Simulation summary

HISS predicts that monoclinic InZr4Ti (P2/m, #10) has a theoretical band gap of 0.0 eV.
HSE06 gives a (100)-oriented tetragonal HgPdCs2Cl6 surface (I4/mmm, #139) (film thickness 14.8 Å) a theoretical band gap of 2.8 eV.
OFR2 gives rhombohedral VTiO3 (R3c, #161) (remark: not the ground state) a theoretical band gap of 0.0 eV.
HSE06 gives the (001) surface of Pb2PdCl6 (P21/c) (8.1 Å film) a theoretical band gap of 3.2 eV.
HSE06 predicts that the (11-20) surface of CrZrCN (R3m) (7.9 Å film) (remark: not the ground state) has a theoretical band gap of 0.0 eV.
HSE12 gives a (0001)-oriented rhombohedral Mn2MgF6 surface (R-3, #148) (film thickness 10.1 Å) a theoretical band gap of 5.9 eV.
vdW-DF3-opt1 gives a sheet of Ga4SeS3 (C2/m) (2 layers) a theoretical band gap of 1.8 eV.
M11 predicts that monoclinic SnTa2O6 (C2/m, #12) has a theoretical band gap of 8.6 eV.
r2SCAN gives monoclinic PtNiZr4Ge2Si2 (Cm, #8) a theoretical band gap of 0.0 eV.
r2SCAN gives SrPd2InSi (P4/nmm) a theoretical band gap of 0.0 eV.
rev-vdW-DF2 predicts that monoclinic SbSe2 (C2/m, #12) has a theoretical band gap of 0.5 eV.
LDA predicts that a (010)-oriented monoclinic SnPbSTe surface (P21/m, #11) (film thickness 8.6 Å) has a theoretical band gap of 0.9 eV.
HSE06 gives monoclinic W3LuLaO12 (Cc, #9) a theoretical band gap of 5.2 eV.
LDA predicts that a (001)-oriented tetragonal Ag2Mg4Ca surface (P42/mnm, #136) (film thickness 9.1 Å) has a theoretical band gap of 0.0 eV.
HSE06 predicts that tetragonal ordered Cd0.4Hg0.4Zn0.2Te (I-4m2, #119) has a theoretical band gap of 0.8 eV.
HSE06 gives a (100)-oriented tetragonal Au3Ni4 surface (I4/mmm, #139) (film thickness 6.9 Å) a theoretical band gap of 0.0 eV.
r2SCAN gives a (100)-oriented tetragonal PtLaMg surface (P4/nmm, #129) (film thickness 8.4 Å) a theoretical band gap of 0.0 eV.
HSE06 predicts that a (101)-oriented tetragonal Ir2WTi3 surface (P4/mmm, #123) (film thickness 8.8 Å) has a theoretical band gap of 0.0 eV.
HSE06 predicts that tetragonal AgBaSF (P4/nmm, #129) has a theoretical band gap of 2.5 eV.
LC-ωPBE predicts that Rb2CuAuCl6 (I4/mmm) has a theoretical band gap of 5.7 eV.
r²SCAN+D3(BJ) predicts that a 2D slab of rhombohedral InSb2Te4 (R-3m, #166) (number of layers: 2) has a theoretical band gap of 0.0 eV.
LDA predicts that a (11-20)-oriented trigonal TlScGeCl6 surface (P312, #149) (film thickness 6.7 Å) has a theoretical band gap of 3.3 eV.
HSE06 predicts that a (10-10)-oriented rhombohedral NiSrSi2 surface (R-3m, #166) (film thickness 6.7 Å) has a theoretical band gap of 0.0 eV.
PBEsol gives a (001)-cut slab of Sc5Si2Te2 (approximately 11 Å thick, indexed in the ordered unit cell, with La on the outermost Sc sites) a theoretical band gap of 0.0 eV.